FeO (C2/c) | Boltzmann equation in r²SCAN+U (remark: without scattering by spins) | ratio of the largest to the smallest principal lattice thermal conductivity at 300 K in r2SCAN with a Hubbard U correction 1.36 | lattice thermal conductivity κl along the lowest-conductivity direction, calculated with r²SCAN+U at 300 K 8.07 W/mK | orientation-averaged phonon thermal conductivity at T = 300 K from r²SCAN+U Boltzmann transport calculations 9.84 W/mK [expt.: FeO (wustite, Fm-3m): thermal conductivity = 10 W/(m K) (296 K)]
CuTiO₃ (P-1) | Boltzmann equation in r²SCAN+U (remark: without scattering by spins) | ratio of the largest to the smallest principal lattice thermal conductivity at 300 K in r2SCAN with a Hubbard U correction 2.18 | lattice thermal conductivity κl along the lowest-conductivity direction, calculated with r²SCAN+U at 300 K 4.65 W/mK | orientation-averaged phonon thermal conductivity at T = 300 K from r²SCAN+U Boltzmann transport calculations 8.05 W/mK